DFT results

Compound & Space group & System & Functional & Remark & Total magnetic moment per cell [μB] & Largest local magnetic moment (spin contribution) [μB] \\
\hline
tetragonal Hf1 O8 Si2 Zr1 & I-4m2 & neutral Si vacancy (VSi) (site 1 of 2), 36-atom supercell & WC & - & 4 & 0.813 \\
cubic Ti-Nb-Co compound TiNbCo4 & F-43m & Sn substituting for Nb (SnNb), 1/4 substitution & DFT-PBEsol & doubtful & 4.776 & 0.357 \\
YSc2InN4 & R3m & neutral Y vacancy, 32-atom cell & DFT-PBE & doubtful & 0.003 & 0.001 \\
pyrite-type magnesium difluoride & - & Cu substituting for Mg (CuMg), 12.5% Cu substitution & DFT-PBEsol & - & 0.999 & 0.752 \\
LaYNb2O8 & C2 & Sn substituting for Nb (site 2 of 2), 1 in 4 & DFT-PBE & - & 1 & 0.266 \\
rhombohedral Al1 Ga1 In1 O6 Sc1 & R3 & Cd substituting for Al (CdAl), 1/4 substitution & DFT (LDA) & - & 1 & 0.115 \\
rutile NiF2 & P42/mnm & neutral Ni vacancy, 24-atom cell & vdW-DF-cx & doubtful: the moment doesn't fit the electron count, so bands are partly filled on this k-mesh & 2.103 & 1.629 \\
trigonal Ti2NbMoN4 (titanium niobium molybdenum nitride) & P3m1 & neutral Nb-on-Ti antisite defect (NbTi) (site 1 of 2), 32-atom supercell & DFT-PBEsol & doubtful & 0.002 & 0.000 \\